First-principles data

[CCSD(T)//ωB97X-D3(BJ)] the gas-phase ion-pair formation e⁻ + Te(NEtMe)2 → Te(NEtMe)⁻ + NEtMe⁺ (rearranged) + e⁻ (remark: not checked against measurements): thermochemical onset at 0 K = 5.35 eV